DFT results

With DFT-LDA, we obtain for PdPtTe₂ [P3̄m1, #164] (1/1 superlattice) a DOS within ~0.4 eV of E_F of 0.522 states/eV per atom. Calculations on SrSiO3 [Pm-3m] with SCAN (remark: doubtful: it includes the strain energy of another functional's geometry) yield a formation energy per atom of -3.07 eV per atom. In the lab, SrSiO3 (C2/c) shows a formation enthalpy of -390.4 kcal/mol (298 K). Calculations on Ca₂Pd₄SnGeSi₂ [P4mm, #99] (2/2 superlattice) with DFT (PBEsol) yield an atomic volume of 18.6 A^3/atom. With r2SCAN meta-GGA, we obtain for Ir₂Rh₄Al₃Ga₃ [Pmmm, #47] (1/1 superlattice) a DOS within ~0.4 eV of E_F of 0.337 states/eV per atom. With OFR2, we obtain for Ir3Sn [Pm-3m] a calculated E_gap of 0.00 eV. Calculations on RbZnP [P63/mmc] with HSE06 hybrid DFT yield a calculated E_gap of 1.42 eV. With HSE06 hybrid DFT, we obtain for CuAl2-type Cr₂B a formation energy per atom of 0.31 eV per atom. Calculations on MnNi4Cu3 [P4/mmm] with DFT (PBEsol) yield an atomic volume of 10.9 A^3/atom. Calculations on MgAsP [C222, #21] (2/2 superlattice) with MACE-MPA-0 (machine-learned potential) yield an atomic volume of 22.8 A^3/atom. With BLYP+U, we obtain for wurtzite MgS [P6₃mc, #186] an effective mass of electrons of 0.27 m_0. Calculations on CeSnO₄ [P4/mmm, #123] (1/1 superlattice) with r2SCAN meta-GGA yield an effective mass of electrons of 0.31 m_0. Calculations on InSn [P6̄m2, #187] (1/1 superlattice) with DFT (PBEsol) yield a DOS within ~0.4 eV of E_F of 0.531 states/eV per atom.